Calculated properties

DFT-HSE06 predicts that a (001)-oriented surface of mercury sulfide [P4<sub>2</sub>/mnm, no. 136] (12.5 Å thick film) has a calculated minimum direct energy gap of 1.327 eV. Experiment gives bulk HgS (P3121) a band gap of 2.1 eV (red form).
sX-LDA gives TlCuHfS3 [Cmcm] a calculated minimum direct energy gap of 1.501 eV.